RPBE//r2SCAN+rVV10 predicts that the etch step CHF3(g) → CHF (on 1 N) + 2 F (each on 1 Si), with the surface's Si-N parted, and Si-N and Si-N formed (CHF3 breaking its C-F bond) on bare β-Si3N4(0001) slab (in-plane cell area of 1.50 nm²) (remark: not checked against measurements; the surface is metastable, as it has a lower form) has an energy barrier measured from the path's initial state of 0.20 eV, a barrier height relative to the separated reactants of 0.14 eV and a reverse barrier height of 4.75 eV. HSE06 + one-dimensional multiphonon theory gives a substitutional vanadium impurity at the boron site in boron nitride in F-43m (overall spin moment 2 μB when the defect charge is 0, 3 μB when it is -1) (remark: such values missed their lab check badly, and real capture can be far faster) a direct multiphonon electron capture cross-section at room temperature, charge state 0 of 2.9e-14 cm², a direct multiphonon electron capture cross-section at 150 K, charge state 0 of 4.2e-14 cm², a direct multiphonon electron capture cross-section at 450 K, charge state 0 of 2.2e-14 cm², an electron trapping coefficient at room temperature via direct multiphonon emission, trap charge state 0 prior to capture of 5.2e-07 cm³/s and a thermal activation energy of σ_n near 300 K, electron capture at q = 0 of -0.02 eV. HSE06 predicts that a Fe_{Ga}-Li_{Ga} pair in monoclinic gallium oxide (charge -2, spin 5/2, on the Ga site with 6 O at a mean 2.00 Å and the Ga site with 6 O at a mean 2.00 Å, about C1 symmetry, nucleus: O with 2 Ga at 1.82 to 1.84 Å and 1 Fe at 1.99 Å, 1.99 Å from the atom with the most spin) has a ¹⁷O A_iso of -15.5 MHz, an anisotropic part b of the ¹⁷O hyperfine interaction (A∥ = a_iso + 2b) of -1.94 MHz, a ¹⁷O C_Q of 5.94 MHz, a η_Q of 0.23, an atomic spin population (Voronoi partitioning) of 0.092 electrons and a PAW-sphere s spin population of the atom of 0.009 electrons. r2SCAN on r2SCAN+rVV10 geometries predicts that the reaction Mg-O + HF → Mg-F + H-O of one molecule with one Mg-O bond in amorphous MgAl2O4 (lowest found in a search over such bonds) (remark: the same calculation in r2SCAN+rVV10 missed its lab check on reaction energies; a learned potential made the glass; the search is unsure in glasses with a metal; the attacked bond doesn't fully break; includes a lasting rearrangement of the glass) has a product-state energy with the free molecule plus empty glass as the zero of energy (negative = more stable) of -1.73 eV. rev-vdW-DF2//r2SCAN+rVV10 gives the reaction In* + F* + CF3COOH(g) → In(CF3COO)* + HF(g) at a top In atom (originally bonded to 6 F) on InF3(01-12) (cell area 1.17 nm²) (remark: not checked against measurements) a reaction energy of ligand uptake of -0.61 eV. r2SCAN ΔSCF gives a Ga atom (neighbours O at 1.84, 1.88, 1.94 and 1.94 Å; nearest metal Ga at 3.17 Å; 1.95 Å from the defect) at an O vacancy (charge +2; the missing O was bonded to 2 Ga and 2 Zn; nearest metals Ga at 2.0 Å, Zn at 2.4 Å, Ga at 2.8 Å, Zn at 2.9 Å and Zn at 3.3 Å) in amorphous phase of In-Ga-Zn-O with 1:4:1 cation stoichiometry (remark: not checked against measurements; a learned potential made the glass; without the cell's charged background, about 0.2 eV higher per unit of positive charge) a Ga 2p core-level shift (CLS) from the mean Ga binding energy in the pristine film of 0.78 eV. HSE06 on r2SCAN geometries predicts that an O atom (bonded to 1 In and 3 Zn; 3.27 Å from the defect) at an O vacancy (charge 0; the missing O was bonded to 3 In and 1 Zn; nearest metals In at 2.0 Å, In at 2.2 Å, In at 2.5 Å, Zn at 3.3 Å and In at 3.5 Å) in a-In-Zn-O (cation ratio In:Zn = 5:1) (remark: such values missed their lab check; a learned potential made the glass; it may ionize in a larger cell) has a NQCC C_Q for ¹⁷O of 2.99 MHz. DD-PBE0 on HSE06 geometries gives a Ge_{Y}-V_{O} pair in cubic yttrium oxide in Ia-3 (charge 0, spin 1/2, on the Y site with 6 O at a mean 2.28 Å, about C1 symmetry, nucleus: Y with 5 O at 2.16 to 2.35 Å, 3.68 Å from the atom with the most spin) (remark: this charge is never the stable one; the isotropic part lacks core polarization) a ⁸⁹Y Fermi contact coupling a_iso of -11.7 MHz and a ⁸⁹Y dipolar hyperfine coupling constant T (A∥ = A_iso + 2T) of -2.01 MHz. PBEsol ΔSCF on r2SCAN geometries gives a S_{C}-V_{C} pair in 4H-silicon carbide (4H polytype, charge 0, on the C site with 4 Si at 1.88 to 1.90 Å, atom: Si with 2 C at 2.20 to 2.21 Å, 3 Si at 2.28 to 2.45 Å and 1 S at 2.45 Å, 2.4 Å from the defect) (remark: such values missed their lab check; the frozen core may make Si's shifts 10 to 20% too large) a Si 2p XPS chemical shift vs. the equivalent site in the defect-free crystal of -0.79 eV and a Si 2p BE shift referenced to the mean over Si sites in the pristine host of -0.81 eV. ωB97X-D3(BJ) predicts that the product complex of the gas-phase protolysis Nb((CH3)3CN)(N(CH3)2)3 + HI → Nb((CH3)3CN)(N(CH3)2)2I + HN(CH3)2 (singlet) has a ΔS(298 K, 1 bar) relative to separated reactants of -156.2 J/(mol K) and a Hirshfeld fragment charge (first reactant) of 0.20 e. r2SCAN + harmonic transition-state theory predicts that a single O atom inserted into amorphous Mo36Si18N46 (ensemble average over cells, tunneling effects ignored) (remark: not checked against measurements; the glass itself settled at a saddle, which makes this unsure; a most stable site has a host atom moved to another place, and a lower one may have been missed; for H in metallic glasses such barriers are mostly above the measured ones; a learned potential made the glass; may be off by several orders of magnitude) has a log₁₀ D (D in m²/s) at 25 °C of -59.0, a log₁₀ D (D in m²/s) at 100 °C of -48.5 and a log₁₀ D (D in m²/s) at 400 °C of -29.9. r2SCAN+rVV10//rev-vdW-DF2 gives the reaction Cu(hfac)2(g) + CH3CH2OH(g) → Cu(s) + 2 Hhfac(g) + CH3CHO(g) (Hhfac: hexafluoroacetylacetone (enol), hfac: hexafluoroacetylacetonate) (remark: this method missed its lab check, putting depositions too far uphill) an electronic contribution to the reaction energy of 0.24 eV, a reaction free energy at 200 °C with each gas at 1 bar of -0.80 eV, a reaction free energy at 300 °C with each gas at 1 bar of -0.99 eV and a reaction free energy at 400 °C with each gas at 1 bar of -1.18 eV. DD-r2SCAN predicts that a F_{O}-H_{i} pair in alpha-quartz silica in P3_221 (overall spin moment 1 μB when the defect charge is -1, 0 μB when it is -2) (remark: it has rearranged away from the named sites; one charge is never the lowest (negative U); the pair isn't bound at some charges) has a (2−/1−) level relative to the valence band maximum of 8.20 eV and a (2−/1−) level's depth below the conduction band minimum of 2.38 eV. HSE06 predicts that a regular As-As bond with added O near the interface of Al2O3 on As-terminated In0.5Ga0.5As(001) (top interface Al2O3/In0.5Ga0.5As(001) with As termination, no. 1, 1.2 Å on the In0.5Ga0.5As side) (remark: one site in one model; includes a wider rearrangement of the stack; this method missed its lab check) has a thermodynamic charge-state transition energy (+1/0) from the valence band top of In0.5Ga0.5As of 0.00 eV. HSE06 predicts that wurtzite GaN with Li on 8.33% of the cation sites and Ti on 16.7% of the cation sites (stress-free, one quasi-random Ga36Ti8Li4N48 cell) (remark: this method missed its lab check) has a calculated energy band gap (counting any defect levels) of 2.3 eV. harmonic transition-state theory on optB88-vdW//rev-vdW-DF2 predicts that the reaction Ru(Me-amd)2(CO)2* → Ru(Me-amd)(CO)2* + Me-amd* on Ru(0001) precovered with 1.9 Me-amd per nm² (1.59 nm² cell, Me-amd: N,N'-dimethylacetamidinate) (remark: the same calculation in rev-vdW-DF2 missed its lab check on clean surfaces' barriers; may be too fast, as any rise to the separated fragments isn't counted) has a log₁₀ of the forward rate constant k_f (s⁻¹) at 200 °C of 9.5, a log₁₀ of the forward rate constant k_f (s⁻¹) at 300 °C of 10.4, a log₁₀ of the forward rate constant k_f (s⁻¹) at 400 °C of 10.9 and a log10(s_r) at 300 °C, with s_r the reactive sticking coefficient without blocking by the layer of 0.0. HISS gives a Ti_{In}-V_{O} pair in cubic indium oxide (In site with O coordination number 6 and average bond distance 2.19 Å, supercell moment 1 μB for charge +2, 0 μB for charge +1, metastable atomic arrangement for charge +1) (remark: a lower state was found; one charge is never the lowest (negative U); the pair isn't bound at some charges; the host also self-traps holes; such values missed their lab check) an emission FWHM at 0 K for hole capture in charge state +1 of 0.42 eV. r2SCAN+rVV10 predicts that the band of the antisymmetric deformation of GeH3 bonded to Si (4 modes per cell) at the reacting site after the step Ge2H6(g) → GeH3* + GeH3* (at two top atoms that face each other across a trough (bare Si and bare Si)) on Si(110) surface with all other sites capped by H (simulation cell of 1.3 nm²) (remark: not checked against measurements; the product may have lower forms) has a surface-normal component of the infrared intensity per cell of 2.2 km/mol. HSE06 gives N on O's site next to Nb on Hf's site in monoclinic HfO2 in P21/c (charge -1, spin 1/2, on the O site with 4 Hf at a mean 2.20 Å, about C1 symmetry, nucleus: O with 3 Hf at 2.13 to 2.25 Å and 1 Nb at 2.17 Å, 2.17 Å from the atom with the most spin) a ¹⁷O A_iso of 0.24 MHz, an anisotropic part b of the ¹⁷O hyperfine interaction (A∥ = a_iso + 2b) of -2.72 MHz, an atomic spin population (Voronoi partitioning) of 0.022 electrons and an integrated p spin density inside the atomic PAW sphere of 0.003 electrons. r2SCAN+rVV10 gives the reaction HBr(g) → Br(surface) + 1/2 H2(g) on 3.6 Br atoms nm⁻² on initially bare CoSi2(111) ending in a Si-Co-Si trilayer (cell area 1.10 nm²) (remark: not checked against measurements) a mean energy change of the reaction on going from zero to this coverage of -1.38 eV. r2SCAN ΔSCF on HSE06 geometries gives an O atom (bonded to 3 Hf at 2.10 to 2.19 Å; 2.4 Å from the defect's centre; 2.0 Å into the amorphous HfO2 from the interface) at an O vacancy (charge +2; 3.3 Å into the amorphous HfO2 from the interface) in a stack of amorphous InGaZnO4 capped with amorphous HfO2 (remark: atoms' shifts narrowly missed their lab check; one small model of the interface) an O 1s core-level shift with respect to the mean binding energy in the interior of a-HfO2 without the defect of 0.65 eV. harmonic transition-state theory on rev-vdW-DF2 gives the elementary step HCOOH* → COOH* + H* on CH2CHCH2-covered Rh(111) with 3.0 preadsorbed CH2CHCH2 per nm² (A = 1.01 nm²) (remark: this method missed its lab check on clean surfaces' barriers) a log₁₀ of the forward rate constant k_f (s⁻¹) at 200 °C of 9.4, a log₁₀ of the forward rate constant k_f (s⁻¹) at 300 °C of 10.0 and a log₁₀ of the forward rate constant k_f (s⁻¹) at 400 °C of 10.4. r2SCAN ΔSCF on r2SCAN+rVV10 geometries predicts that an F atom (in F3S, which has no bond to the surface; bonded to S; F-S 1.58 Å; one of 2 alike) of reacted SF6 (split into F3S (with no bond to the surface) and 3 × F (on Al)) on clean Al(111) (surface coverage 0.91 nm⁻²) (remark: its lab check passed, but had no case like this; other products may be lower; a charge-transfer final state, so the main line may lie higher) has a F 1s core-level binding energy (CLBE, Fermi-level reference, aligned to one measured peak) of 686.48 eV. TASK on r2SCAN+rVV10 geometries gives 2H-WSe2 (space group P63/mmc) doped with 2.0×10²¹ cm⁻³ antimony occupying 6.25% of the selenium sites (bulk layered material, ordered neutral dopants, lattice constants fixed at pristine r2SCAN+rVV10 values, SOC neglected) (remark: not checked against measurements) an energy of the conduction valley at 0.25 of the way from K to H relative to the band edge in the undoped host of 0.096 eV, a shift on doping of the conduction valley located 0.25 of the way from K to H relative to the conduction band minimum of 0.069 eV and an E_VBM − E_v(K) in the undoped host of 0.222 eV.